According to PBE, WN (tungsten mononitride) [P63/mmc] has a density of states within about 0.2 eV of the Fermi level of 0.407 states/eV per atom, a mean Fermi velocity of 7.963 10⁵ m/s, an energy relative to the WC type structure of -104.3 meV/atom, a shear modulus (Hill average) of 240.4 GPa, a Young's modulus (Hill average) of 596.9 GPa and a Poisson's ratio (Hill average) of 0.241. Measurements on WN (phase not stated) find a Young's modulus of 390 GPa (single crystal).

At the TPSS level, Ni2PdPt3Fe2 [Pmm2] shows a density of states within about 0.2 eV of the Fermi level of 0.811 states/eV per atom, a spin polarisation near the Fermi level of -54.92 % and a largest spin moment on one atom of 3.191 μB.

At the r2SCAN+rVV10 level, ZrBr3 (zirconium tribromide) [P63/mcm] (remark: doubtful) shows a density of states within about 0.2 eV of the Fermi level of 0.316 states/eV per atom.

At the PBEsol level, GaCe2Sb4As [I4mm] shows a density of states within about 0.2 eV of the Fermi level of 0.936 states/eV per atom.

According to r²SCAN, NbSiC2 [R3m] (uniaxial strain ε = +1.5% along [1-100]) has a density of states within about 0.2 eV of the Fermi level of 0.419 states/eV per atom and a mean Fermi velocity of 3.578 10⁵ m/s.

According to MS2, C54 titanium disilicide has a density of states within about 0.2 eV of the Fermi level of 0.347 states/eV per atom.

At the LDA level, Cr (chromium metal) [Im-3m] shows a density of states within about 0.2 eV of the Fermi level of 0.689 states/eV per atom, a mean Fermi velocity of 5.592 10⁵ m/s, a Drude plasma energy (mean over directions) of 7.740 eV and a resistivity times mean free path, ρλ (mean over directions) of 5.335 10⁻¹⁶ Ω m².

According to PBE, Sn2Zr3Ca3C2 [P-4m2] (ε_biax = -0.5% in the (100) plane) has a density of states within about 0.2 eV of the Fermi level of 0.520 states/eV per atom, an energy relative to the unstrained cell of 0.638 meV/atom and a mean in-plane stress, positive in tension of -0.996 GPa.

According to PBE, gamma-TiAl [P4/mmm] has a density of states within about 0.2 eV of the Fermi level of 0.905 states/eV per atom and a mean Fermi velocity of 3.700 10⁵ m/s.

According to PBEsol, MoW2 [Cmme] has a density of states within about 0.2 eV of the Fermi level of 0.524 states/eV per atom.

According to PBEsol, PbFe2BaO6 [P4/mmm] (ε_biax = -0.8% in the (001) plane) (remark: doubtful) has a density of states within about 0.2 eV of the Fermi level of 0.251 states/eV per atom, a spin polarisation near the Fermi level of -9.08 % and an energy relative to the unstrained cell of 1.494 meV/atom.

At the PBEsol level, AlGaNAs [P3m1] (ε_biax = +0.8% in the (0001) plane) shows a density of states within about 0.2 eV of the Fermi level of 0.099 states/eV per atom, an energy relative to the unstrained cell of 1.294 meV/atom and a mean in-plane stress, positive in tension of 1.605 GPa.

At the vdW-DF-cx level, LaB2C2 [P4/mbm] (uniaxial strain ε = +1% along [110]) shows a density of states within about 0.2 eV of the Fermi level of 0.197 states/eV per atom.

At the PBE level, W2NbCN2 [C2] (applied [100]–[010] shear of +2.25%) shows a density of states within about 0.2 eV of the Fermi level of 0.299 states/eV per atom.

According to PBEsol, WTa [Cmmm] (uniaxial strain ε = +2% along [010]) has a density of states within about 0.2 eV of the Fermi level of 0.734 states/eV per atom and a mean Fermi velocity of 6.511 10⁵ m/s.

At the PBE+D3(BJ) level, SnTaSe4 [P-3m1] (ε_biax = +1.5% in the (0001) plane) shows a density of states within about 0.2 eV of the Fermi level of 0.368 states/eV per atom, an energy relative to the unstrained cell of 4.829 meV/atom and a mean in-plane stress, positive in tension of 2.124 GPa.